Calculated properties

Within r²SCAN, Ba2Pt2Zn (Fdd2) is found to have a states at Fermi level with spin-orbit coupling of 0.36 per eV per atom.
Within r²SCAN, Ta6RhAu (Pm-3, no. 200) is found to have a states at Fermi level with spin-orbit coupling of 0.78 per eV per atom.
Within r²SCAN, Sr6Ag2Au (P21/c) is found to have a states at Fermi level with spin-orbit coupling of 0.74 per eV per atom.
Within r²SCAN, Ca5Pt (Pnma, no. 62) is found to have a states at Fermi level with spin-orbit coupling of 0.78 per eV per atom and a cohesive energy with spin-orbit coupling of 3.01 eV/atom.
Within r²SCAN, CuAu4Al2 (R-3m, no. 166) is found to have a states at Fermi level with spin-orbit coupling of 0.24 per eV per atom.
FeNi2Ir (P4/mmm, no. 123) was studied in r²SCAN, where its states at Fermi level with spin-orbit coupling equals 0.59 per eV per atom and its cohesive energy with spin-orbit coupling equals 5.15 eV/atom.
Within r²SCAN, Sr8Pd5Pt (I-4, no. 82) is found to have a states at Fermi level with spin-orbit coupling of 0.38 per eV per atom.
La3ScTe6 (Pnnm, no. 58) was studied in r2SCAN+rVV10, where its states at Fermi level with spin-orbit coupling equals 0.011 per eV per atom.
Within r²SCAN, LaIr2SnSb (P4/nmm, no. 129) is found to have a states at Fermi level with spin-orbit coupling of 0.39 per eV per atom.
Within r²SCAN, Tb4PtGa12 (Im-3m) is found to have a states at Fermi level with spin-orbit coupling of 0.19 per eV per atom.
Hf5TaRu4 (P4/mmm) was studied in r²SCAN, where its states at Fermi level with spin-orbit coupling equals 0.40 per eV per atom and its cohesive energy with spin-orbit coupling equals 6.88 eV/atom.
TmTe3 (thulium tritelluride) (Cmcm, no. 63) was studied in r2SCAN+rVV10, where its states at Fermi level with spin-orbit coupling equals 0.23 per eV per atom.
TaNb12Rh3 (Pmmm, no. 47) was studied in r²SCAN, where its states at Fermi level with spin-orbit coupling equals 0.86 per eV per atom and its cohesive energy with spin-orbit coupling equals 6.46 eV/atom.
Pd5Bi3 (Cmcm, no. 63) was studied in r²SCAN, where its states at Fermi level with spin-orbit coupling equals 0.56 per eV per atom.
Within r²SCAN, Ir3Ge4 (Pnma, no. 62) is found to have a states at Fermi level with spin-orbit coupling of 0.13 per eV per atom.
Within r²SCAN, Y3Ir2Al9 (Immm, no. 71) is found to have a states at Fermi level with spin-orbit coupling of 0.24 per eV per atom and a cohesive energy with spin-orbit coupling of 4.81 eV/atom.